Calculated properties

* ordered Sr0.8Ca0.2O (I4/m, no. 87): r²SCAN0 ΔEf -2.99 eV per atom
* Th2Sb3Se (P4mm, no. 99): r2SCAN ΔEf -1.21 eV per atom
* epsilon-FeO(OH) (Pmn21): r²SCAN+U ΔEf -1.48 eV per atom; vs lab value: FeO(OH) (α, goethite, Pnma): formation enthalpy -133.6 kcal/mol
* MgGaTi(PO4)3 (R3c, no. 161): r²SCAN+U ΔEf -2.72 eV per atom